Computed values

HSE06 hybrid DFT predicts that magnesium replacing titanium (14-fold site) in tetragonal RuTi3 in P4/mmm (1/24 substitution) has a density of states within about 0.4 eV of the Fermi level of 0.688 states/eV per atom.
DFT-LDA gives hexagonal SnAl5Sr3Ba2 in P-6m2 a density of states within about 0.4 eV of the Fermi level of 0.422 states/eV per atom.
BEEF-vdW predicts that C14 Laves phase Cr2Ti has a density of states within about 0.4 eV of the Fermi level of 0.805 states/eV per atom.
HSE12 gives Cd substituting for Al (13-fold site) in Ti6Ir7Al16 in Fm-3m (1 in 16) (remark: doubtful) a density of states within about 0.4 eV of the Fermi level of 0.412 states/eV per atom.
M11-L predicts that palladium replacing aluminum in trigonal AlCo2Si2 in P-3m1 (1/6 substitution) has a density of states within about 0.4 eV of the Fermi level of 0.434 states/eV per atom.
rev-vdW-DF2 gives a neutral missing germanium atom in hexagonal Ta2Ti3Ge3 in P63/mcm (supercell of 32 atoms) a density of states within about 0.4 eV of the Fermi level of 0.744 states/eV per atom.
r2SCAN+rVV10 gives iron replacing copper (site 4 of 5) in monoclinic Cu7Co in P2/m (1/28 substitution) a density of states within about 0.4 eV of the Fermi level of 0.418 states/eV per atom, a spin polarisation near the Fermi level of -33.30 %, a net spin moment of the cell of 10.19 μB and a largest spin moment on one atom of 3.091 μB.
DFT (PBEsol) predicts that a neutral vanadium-on-tungsten antisite in rhombohedral WV3Ta2 in R-3m (supercell of 24 atoms) has a density of states within about 0.4 eV of the Fermi level of 0.950 states/eV per atom.
DFT (PBEsol) predicts that a neutral missing palladium atom (next to 12 Pd) in cubic CuPd7 in Fm-3m (supercell of 32 atoms) (remark: doubtful) has a density of states within about 0.4 eV of the Fermi level of 1.351 states/eV per atom.
r2SCAN meta-GGA gives vanadium replacing tin in L12 SnNi3 (1/8 substitution) a density of states within about 0.4 eV of the Fermi level of 0.661 states/eV per atom.
WC predicts that a neutral missing nitrogen atom (next to 4 W) in trigonal MoW3Ta2N6 in P3m1 (supercell of 48 atoms) has a density of states within about 0.4 eV of the Fermi level of 0.573 states/eV per atom.
r2SCAN meta-GGA gives a neutral gold-on-zirconium antisite in L21 InAu2Zr (supercell of 32 atoms) a density of states within about 0.4 eV of the Fermi level of 0.357 states/eV per atom.